{"formula": "Sc2InPuO8", "sg": "Cmmm", "xc": "r2SCAN+U", "average net Bader charge per Sc atom [e]": 2.13, "average net Bader charge per In atom [e]": 2.01, "average net Bader charge per Pu atom [e]": 2.80, "average net Bader charge per O atom [e]": -1.14}
{"formula": "Ag2HgCl4", "sg": "I-4", "xc": "r2SCAN+rVV10", "heat of formation [eV per atom]": -0.7}
{"formula": "orthorhombic DyAgZrS4", "sg": "Imma", "xc": "r2SCAN", "heat of formation [eV per atom]": -1.7}
{"formula": "hexagonal CePt2B", "sg": "P6_222", "xc": "r2SCAN", "principal EFG component V_zz at the B site [×10²¹ V/m²]": 0.89, "EFG asymmetry parameter η at the B site": 0.56, "modulus of the boron nuclear quadrupole coupling e²Qq/h [MHz]": 0.871, "highest ν_NQR(B) [MHz]": 0.458}
{"formula": "tetragonal RaSiAs2", "sg": "I-42d", "xc": "r2SCAN+rVV10", "electron effective mass [mₑ]": 0.44}
{"formula": "Y2Ru2Al", "sg": "C2/c", "xc": "r2SCAN", "elastic constant C11 [GPa]": 167, "elastic constant C12 [GPa]": 84.1, "elastic constant C13 [GPa]": 99.6, "elastic constant C22 [GPa]": 145, "elastic constant C23 [GPa]": 76.5, "elastic constant C33 [GPa]": 153}
{"formula": "monoclinic Ag3ZnF7", "sg": "Cm", "xc": "r2SCAN shifted to the HSE06 gap", "refractive index at 589 nm in a direction 47° from the a axis": 0.00, "n (λ = 589 nm, E at 23° to c)": 2.12, "refractive index n_b at 589 nm": 2.41}
{"formula": "monoclinic K2TlUTe4", "sg": "P2/m", "xc": "r2SCAN+rVV10", "plasma frequency ω_p [eV]": 1.35, "square root of the mean-square Fermi velocity [×10⁵ m/s]": 2.19, "ρ_0 × λ [×10⁻¹⁶ Ω m²]": 69.3, "smallest principal plasma frequency [eV]": 0.14, "largest intraband plasma frequency [eV]": 1.81, "best-axis ρλ [×10⁻¹⁶ Ω m²]": 38.1}
{"formula": "Pd8Sb2Te", "sg": "C2/m", "xc": "r2SCAN", "ε_2 at 0.5 eV excluding the intraband (Drude) term": 101, "ε_2 at 0.75 eV excluding the intraband (Drude) term": 55, "ε_2 at 1 eV excluding the intraband (Drude) term": 39, "ε_2 at 1.25 eV excluding the intraband (Drude) term": 27, "ε_2 at 1.5 eV excluding the intraband (Drude) term": 19, "ε_2 at 2 eV excluding the intraband (Drude) term": 13}
{"formula": "orthorhombic ThCu3Al2", "sg": "Cmmm", "xc": "r2SCAN", "ε_2 at 3 eV excluding the intraband (Drude) term": 12, "ε_2 at 5 eV excluding the intraband (Drude) term": 11}
{"formula": "orthorhombic Ni5ZrO4(BO3)2", "sg": "Pmc2_1", "xc": "r2SCAN+U shifted to the HSE06 gap", "refractive index n (λ → ∞)": 1.99, "ion-clamped dielectric constant": 3.94, "RI at 589 nm": 2.03, "double refraction at long wavelengths": 0.023, "double refraction for 589 nm light": 0.027, "Abbe number": 29}
{"formula": "AmGeF7", "sg": "P21", "xc": "r2SCAN", "magnitude of the spin contribution to the americium magnetic moment in the presence of SOC [μB]": 5.21, "total spin mag. moment incl. SO coupling [μB per formula unit]": 5.84}
{"formula": "Ca2Ir3Ga", "sg": "R-3m", "xc": "r2SCAN", "3d-projected local density of states at the Fermi level per eV per calcium atom": 0.14, "5d-projected local density of states at the Fermi level per eV per iridium atom": 0.99, "4s-projected local density of states at the Fermi level per eV per gallium atom": 0.065, "4p-projected local density of states at the Fermi level per eV per gallium atom": 0.28}
{"formula": "orthorhombic LiAcNp2N4", "sg": "Cmcm", "xc": "r2SCAN", "magnitude of the spin contribution to the neptunium magnetic moment in the presence of SOC [μB]": 2.37}
{"formula": "Pt3Au7", "sg": "C2/m", "xc": "r2SCAN", "ε_2 at 3 eV excluding the intraband (Drude) term": 11, "ε_2 at 5 eV excluding the intraband (Drude) term": 5.3}
{"formula": "KCaAlTe3", "sg": "Cmcm", "xc": "r2SCAN+rVV10 shifted to the HSE06 gap", "theoretical onset–gap separation (E_onset − E_gap) [eV]": 0.53, "direct optical absorption onset E_onset at 10 μm⁻¹ [eV]": 3.82, "coefficient of direct absorption for 589 nm light [per μm]": 0.37, "ideal solar conversion efficiency of a 0.5 micron thick PV cell without phonon-assisted absorption [%]": 12.0}
{"formula": "tetragonal Zr3Au2In", "sg": "P4/mmm", "xc": "r2SCAN", "net spin moment [μB/atom]": 0.0}
{"formula": "rhombohedral Ba7Sc(BO3)6", "sg": "R-3", "xc": "r2SCAN", "K [GPa]": 59.6}
{"formula": "monoclinic Sr3CaBr6Cl2", "sg": "C2/m", "xc": "r2SCAN+rVV10", "number of 4p electrons per bromine atom in filled states": 5.8, "occupied Br 4p band centre relative to the VBM [eV]": -1.09, "number of 3p electrons per chlorine atom in filled states": 5.8, "occupied Cl 3p band centre relative to the VBM [eV]": -1.65}
{"formula": "monoclinic Cu3Ag", "sg": "P2_1/m", "xc": "r2SCAN", "principal EFG component V_zz at the Ag site [×10²¹ V/m²]": -1.08, "EFG asymmetry parameter η at the Ag site": 0.39}
{"formula": "Pt2Cu3Au3", "sg": "Immm", "xc": "r2SCAN", "remark": "metallic, and in good metals electrons carry most of the heat", "B/G": 4.44, "longitudinal sound velocity v_L [km/s]": 3.76, "transverse wave speed c_T [km/s]": 1.57, "mean sound velocity v_m [km/s]": 1.77, "Debye temperature T_D [K]": 215, "κ_min [W m⁻¹ K⁻¹]": 0.64}
{"formula": "orthorhombic Sc5Pt6Sn", "sg": "Immm", "xc": "r2SCAN", "width of the hyperbolic region [eV]": 0.00, "average interband contribution to Im(ε) in the 800–2500 nm range": 46}
{"formula": "cubic Rh3S4", "sg": "Fd-3m", "xc": "r2SCAN", "average QTAIM atomic volume of Rh [Å^3]": 15.4, "average QTAIM atomic volume of S [Å^3]": 17.9}
{"formula": "SrRhSn2", "sg": "Cmcm", "xc": "r2SCAN", "remark": "metallic, and in good metals electrons carry most of the heat", "B/G": 1.94, "longitudinal sound velocity v_L [km/s]": 3.79, "transverse wave speed c_T [km/s]": 2.09, "mean sound velocity v_m [km/s]": 2.33, "Debye temperature T_D [K]": 239, "κ_min [W m⁻¹ K⁻¹]": 0.53}